r2SCAN+rVV10 run on InSe(0001) [P6_3/mmc] on a tetragonal CdGeAs2(110) substrate finished: work of separation = 0.21 J/m², shortest interatomic distance across the interface = 3.42 angstrom, dipole potential step across the interface = -0.01 eV
r2SCAN+rVV10 run on hexagonal Ti2AlC(0001) on a hexagonal Nb3S4(10-10) substrate finished: work of separation = 3.17 J/m², shortest interatomic distance across the interface = 2.28 angstrom, work function difference (film minus the substrate) = -0.27 eV
r2SCAN+rVV10 run on I-42d AgAlTe2(101) on I-42d AgInSe2(101), fit 2 finished: work of separation = 1.01 J/m², shortest interatomic distance across the interface = 2.40 angstrom, potential energy step across the interfacial dipole layer = 0.00 eV
r2SCAN+rVV10 run on R-3m Sr3P2O8(0001) on C2/c CaAl4O7(100) finished: work of separation = 1.15 J/m², shortest interatomic distance across the interface = 2.33 angstrom, dipole potential step across the interface = -1.22 eV
r2SCAN+rVV10 run on AgMg(110)/Ta-terminated 211 MAX-structured Ta2AlC(0001) finished: work of separation = 3.40 J/m², metal–substrate work of adhesion Wa (not exceeding 2σ_metal) = 2.18 J/m², contact angle θ = 0 deg, interfacial separation = 2.45 angstrom
r2SCAN+rVV10 run on α-B6O(0001) on an orthorhombic Si2N2O(110) substrate finished: work of separation = 2.78 J/m², shortest interatomic distance across the interface = 1.50 angstrom, dipole potential step across the interface = 0.25 eV
r2SCAN+rVV10 run on P63/mmc InSe(0001) on P4/nmm SrHBr(001) finished: work of separation = 0.17 J/m², shortest interatomic distance across the interface = 3.60 angstrom, dipole potential step across the interface = -0.02 eV
r2SCAN+rVV10 run on wolframite NiWO4(010) on an antifluorite Na2Te(111) substrate finished: work of separation = 0.57 J/m², shortest interatomic distance across the interface = 2.31 angstrom, dipole potential step across the interface = 1.19 eV
r2SCAN+rVV10 run on PbFCl-type BaHCl(001) on a tetragonal MnF2(100) substrate finished: work of separation = 0.42 J/m², shortest interatomic distance across the interface = 2.55 angstrom, dipole potential step across the interface = -0.82 eV
r2SCAN+rVV10 run on Pd(111)/HfO2(001) (baddeleyite type) (remark: this method failed a lab check: a work of adhesion's change between two substrates) finished: work of separation = 1.47 J/m², metal–substrate work of adhesion Wa (not exceeding 2σ_metal) = 1.47 J/m², contact angle θ = 103 deg
r2SCAN+rVV10 run on tetragonal PrSF(001) on an orthorhombic PdS2(001) substrate finished: work of separation = 0.58 J/m², shortest interatomic distance across the interface = 3.07 angstrom, dipole potential step across the interface = 0.31 eV
r2SCAN+rVV10 run on body-centered tetragonal In(101) on a monoclinic InGa3N4(010) [wurtzite (11-20)] substrate (remark: this method failed a lab check: work of separation) finished: work of separation = 1.31 J/m²
r2SCAN+rVV10 run on β-WP2(111) on an orthorhombic Sb2S3(100) substrate (remark: this method failed a lab check: work of separation) finished: work of separation = 0.94 J/m²
r2SCAN+rVV10 run on orthorhombic LaInO3(100) on a monoclinic XeF4(10-2) substrate finished: work of separation = 1.65 J/m², shortest interatomic distance across the interface = 1.97 angstrom, dipole potential step across the interface = -1.82 eV
r2SCAN+rVV10 run on hexagonal LaCu2(10-10) on an orthorhombic MoP2(111) substrate finished: work of separation = 2.92 J/m², shortest interatomic distance across the interface = 2.23 angstrom, work function difference (film minus the substrate) = -0.86 eV
r2SCAN+rVV10 run on CsCl-type TbZn(110) on a cubic FeCo(110) substrate finished: work of separation = 3.34 J/m², shortest interatomic distance across the interface = 2.49 angstrom, work function difference (film minus the substrate) = -1.28 eV
r2SCAN+rVV10 run on P63/mmc Hf3Al3C5(0001) on Pnma Cr3C(010) finished: work of separation = 4.01 J/m², shortest interatomic distance across the interface = 2.01 angstrom, work function difference (film minus the substrate) = -1.98 eV
r2SCAN+rVV10 run on corundum-type Mg4Nb2O9(0001) on a trigonal HfSe2(0001) substrate finished: work of separation = 0.40 J/m², shortest interatomic distance across the interface = 2.77 angstrom, dipole potential step across the interface = -0.40 eV
r2SCAN+rVV10 run on monoclinic Nb2Se3(10-1) on a cubic Cu3NbSe4(110) substrate (remark: this method failed a lab check: work of separation) finished: work of separation = 0.46 J/m²
r2SCAN+rVV10 run on K(110)/δ-MoN-structured MoN(10−10) (remark: this method failed its lab check) finished: work of separation = 1.01 J/m², metal–substrate work of adhesion Wa (not exceeding 2σ_metal) = 0.26 J/m², contact angle θ = 0 deg
r2SCAN+rVV10 run on cubic ZrN(100) on a tetragonal Ta2B(101) substrate finished: work of separation = 3.27 J/m², shortest interatomic distance across the interface = 2.10 angstrom, work function difference (film minus the substrate) = -1.43 eV
r2SCAN+rVV10 run on cubic SrTiO3(110) on a monoclinic Al2O3(100) substrate finished: work of separation = 0.92 J/m², shortest interatomic distance across the interface = 1.88 angstrom, dipole potential step across the interface = -1.19 eV
r2SCAN+rVV10 run on bcc K(100) on a trigonal SrSb2O6(10-12) substrate (remark: this method failed a lab check: work of separation) finished: work of separation = 1.74 J/m²
r2SCAN+rVV10 run on B2 TiRe(110) on a η′-Cu6Sn5(001) substrate finished: work of separation = 3.24 J/m², shortest interatomic distance across the interface = 2.50 angstrom, work function difference (film minus the substrate) = 0.45 eV